Simulation summary

## a-InGaZnO4 (low density, 4.75 g/cc), Ga atom (bonded to 5 O at 1.83 to 2.12 Å), melt-quench model no. 6, without defects
HSE06 on r2SCAN geometries results
remark: such values missed their lab check; a learned potential made the glass
⁷¹Ga QCC (C_Q): -18.5 MHz